Al₂BeSe₃Te [P1] | r²SCAN | ⟨ε_∞⟩ 5.956 | zero-frequency electronic refractive index (directional average) 2.441
AlAsInP [Pmm2] | r²SCAN | theoretical electronic band gap 1.34 eV
Ta₃Te [Pm3̄n] | PBEsol | density of states within about 0.2 eV of the Fermi energy 0.532 states/eV per atom | polycrystalline shear modulus in the Voigt-Reuss-Hill approximation 91.64 GPa | Hill Young's modulus E_H 237.8 GPa | elastic tensor component C11 344.1 GPa | elastic tensor component C12 121.3 GPa | elastic tensor component C44 80.40 GPa
PdIn2 [I4/mcm] | HSE12 (remark: doubtful) | density of states within about 0.2 eV of the Fermi energy 0.306 states/eV per atom
BaPdSr₃ [I4mm] | r²SCAN (remark: doubtful) | ρ_ab (phonon-limited, 300 K) 61.55 μΩ·cm | ρ_ph(300 K) along c 45.15 μΩ·cm | λ_ep 0.147 | electronic MFP λ_e (T = 300 K) 10.89 nm
Ca₂SSe₂Sr [Immm], biaxially strained by -2.4% in the (001) plane | r²SCAN | cell volume per atom 25.7 Å3/atom
Al₂GaN₃ [I4̄m2], +2.4% [100] uniaxial strain | r²SCAN | minimum optical phonon frequency ω_min at the Γ point (imaginary modes negative) 223.0 cm⁻¹ | lattice thermal conductivity at 300 K, averaged over x, y and z 118.8 W/(m·K) | κ_lat ⊥ c at 300 K 138.8 W/(m·K) | mean phonon thermal conductivity κ_ph at 300 K, excluding phonon-isotope scattering 124.1 W/(m·K)
Ir₂Rh [Immm] | PBEsol (remark: without LO-TO splitting) | highest Γ-point phonon frequency 198 cm⁻¹
CuAgCdSnSe4 [I-4] | r²SCAN | ρ_calc 5.692 g/cc | nearest-neighbor distance averaged over all atoms 2.492 Å | lattice constant a 5.984 Å | c 11.71 Å | ⟨d_NN⟩ (Cd site, 4-fold coordination) 2.677 Å
ordered ZnTe₀.₅Se₀.₅ [P4̄m2] | HSE06 | theoretical electronic band gap 1.94 eV; vs measured: ZnTe0.5Se0.5 (alloy, F-43m): band gap = 2.12 eV
Cl₄F₄KRb₃ [Amm2], applied [001]–[100] shear of +1.8% | mBJ | theoretical electronic band gap 4.35 eV
Cs₂F₆NaRh [Fm3̄m], biaxially strained by +3% in the (001) plane | PBEsol+DMFT | largest paramagnetic-state d-shell local moment at long times 0.036 Bohr magnetons | max. instantaneous d moment 0.789 Bohr magnetons
Co4Ni3Pt3Cu2 [I4/mmm] | r²SCAN+rVV10 | cell volume per atom 12.0 Å3/atom
GeSi₂Ta₆ [P6̄2m] | r²SCAN | cell volume per atom 16.5 Å3/atom
Ba₄CdTe₅ [I4/mmm] | vdW-DF2 | hole effective mass m_h* harmonically averaged over directions 0.692 m_e
BiInO3 [Pna21] | DD-r²SCANH | theoretical smallest direct gap 4.848 eV